Simulation summary

## tetragonal Fe2Co2Ni3 (I4mm)
DFT (LDA) results
magnetic moment: 1.43 μB per atom

## HfVS4, freestanding sheet
DFT-PBEsol results
magnetic moment: 0.17 μB per atom

## Sr2RuNbO6 (P4/mmm), at 1.5 GPa
DFT-PBE results
magnetic moment: 0.02 μB per atom

## Fe8Co7Ni (P4/mmm), at 6 GPa
LDA (VWN) results
magnetic moment: 2.16 μB per atom

## monoclinic HfVSe4 (P2/m)
PBE+D3(BJ) results
magnetic moment: 0.19 μB per atom

## Co (Fmmm)
DFT-PBEsol results
remark: not the ground state
magnetic moment: 0.00 μB per atom
observed: Co (P63/mmc): saturation moment per atom 1.72 μB (bulk)

## AgCrS2 (R3m), +2% biaxial strain in the (0001) plane, other dimensions held
HSEsol results
magnetic moment: 0.75 μB per atom

## MnPS3 (C2/m), +1.5% uniaxial strain along [010]
LDA+U results
magnetic moment: 0.00 μB per atom

## monoclinic KLiMn3Se6 (C2), at a pressure of 12 GPa
DFT-r2SCAN results
magnetic moment: 0.09 μB per atom

## orthorhombic Ir3Co (Cmmm), +2.25% equibiaxial strain in (001)
TPSS results
magnetic moment: 0.00 μB per atom

## orthorhombic Hf2TaTiO8 (Pmm2)
DFT (LDA) results
magnetic moment: 0.08 μB per atom

## rhombohedral Fe2CuNi (R-3m)
vdW-DF-cx results
magnetic moment: 1.36 μB per atom

## orthorhombic LiCrTiO4 (Imma), +2.4% equibiaxial strain in (010)
DFT (LDA) results
magnetic moment: 0.00 μB per atom

## hexagonal NbCrN2 (P-6m2)
MS2 results
magnetic moment: 0.23 μB per atom

## K3MnGe2O7 (C2/c)
PBE+U results
magnetic moment: 0.31 μB per atom

## trigonal VWMo2S8 (P3m1)
DFT-PBE results
magnetic moment: 0.07 μB per atom

## trigonal CrZrHfN3 (P3m1)
DFT-PBE results
magnetic moment: 0.00 μB per atom

## rhombohedral AlBiFe2O6 (R3)
RPBE results
magnetic moment: 0.00 μB per atom

## orthorhombic PdPt2Ni (Pmmm), cell parameters taken from CoPt2Ni
revPBE results
magnetic moment: 0.33 μB per atom

## tetragonal Pr2CuO4 (I4/mmm), -3% axial strain in the [100] direction
DFT-PBEsol results
magnetic moment: 0.50 μB per atom

## tetragonal NdMn2Si2 (I4/mmm), +2.25% axial strain in the [110] direction
r2SCAN+rVV10 results
magnetic moment: 1.54 μB per atom
observed: unstrained NdMn2Si2 (ThCr2Si2 type, I4/mmm): saturation moment per atom 1.03 μB (powder, 4.2 K, at 20 kOe, Faraday method)

## ZnMn2O4 (I41/amd), +2.4% uniaxial strain along [001]
DFT (LDA) results
remark: not the ground state
magnetic moment: 1.14 μB per atom

## rhombohedral Li5CrFe4O10 (R-3m)
DFT-r2SCAN results
magnetic moment: 0.15 μB per atom

## orthorhombic RbK2Mn2O4 (Cmcm)
PBE+U results
magnetic moment: 0.78 μB per atom

## tetragonal V4CoP (P4/mcc)
DFT-PBE results
magnetic moment: 0.00 μB per atom

## LaMnO3 (R-3c)
HSEsol results
magnetic moment: 0.80 μB per atom

## Pb2Mn2PAs (P4mm), on the lattice of Na2Mn2PAs
DFT-PBE results
magnetic moment: 0.00 μB per atom

## rhombohedral MnCoS2 (R-3m), -2% axial strain in the [0001] direction
DFT (LDA) results
magnetic moment: 1.09 μB per atom

## tetragonal Nb2VCN2 (I4mm)
DFT-PBEsol results
magnetic moment: 0.00 μB per atom

## cubic TiCu (Pm-3m), cell parameters taken from ScCu
DFT-PBE results
magnetic moment: 0.49 μB per atom

## Li2La2Cr3O10 (Immm)
DFT-r2SCAN results
magnetic moment: 0.35 μB per atom

## tetragonal Ba3TaRu2O9 (P4/mmm)
DFT (LDA) results
remark: not the ground state
magnetic moment: 0.06 μB per atom